First-principles data

crystal; space group; method; remark; result
MgO(100) with a TbTe(100) overlayer; -; r²SCAN+rVV10; this method failed a lab check: work of separation; work of separation 0.429 J/m²
Ga2 Mg3 Se6; C2; r²SCAN; -; formation energy -1.10 eV/atom